Computed values

Q: What does DFT-r2SCAN give for BaMn3O6 (C2)?
A: The magnetic moment is 0.1 μB/atom.

Task: estimate the DFT-r2SCAN result for Ti6C2N (C2/m) (remark: the magnetic order is undecided).
Answer: largest atomic moment 0.06 μB, magnetisation 0.03 T, size of the spin polarisation at Fermi level 36 % and lead of parallel spins over the best other order 2 meV per magnetic atom

Task: estimate the r2SCAN+rVV10 result for InLa₂O₂ (I4/mmm).
Answer: largest atomic moment 0.64 μB, magnetisation 0.00 T and lead of parallel spins over the best other order -31 meV per magnetic atom

Task: estimate the DFT-r2SCAN result for In7Ga8Al16CrO48 (C2) (remark: the magnetic order is undecided).
Answer: largest atomic moment 2.55 μB, magnetisation 0.04 T and lead of parallel spins over the best other order 0.0 meV per magnetic atom

Q: What does DFT-r2SCAN give for SnAl₃₁V₆₄C₃₂ (P6̄m2)?
A: The density is 5.03 g/cm³, the energy above competing phases is 1 meV/atom, the cohesive energy is 5.72 eV/atom and the states at Fermi level is 0.58 per eV per atom.

Task: estimate the DFT-r2SCAN result for InTi₅ (Cmmm).
Answer: density 5.44 g/cm³, energy above competing phases 7 meV/atom and states at Fermi level 0.78 per eV per atom

Task: estimate the r2SCAN+rVV10 result for MoSb2Se (P21/c).
Answer: formation energy -0.3 eV/atom

Q: What does DFT-r2SCAN give for the (11-1) surface of BeSnAsP (Cc) (remark: may be polar)?
A: The surface energy is 1.0 J/m2.

Task: estimate the DFT-r2SCAN result for AcS (Fm3̄m).
Answer: bulk modulus 79 GPa

Q: What does DFT-r2SCAN give for CaO₃ (Aea2)?
A: The formation energy is -1.5 eV/atom.

Task: estimate the DFT-r2SCAN result for Mg2IrAl3 (P63/mmc).
Answer: density 5.36 g/cm³, energy above competing phases 12 meV/atom, cohesive energy 4.04 eV/atom and states at Fermi level 0.41 per eV per atom

Q: What does r2SCAN+rVV10 give for AgNa₄Cl₅ (Immm)?
A: The magnetic moment is 0.0 μB/atom.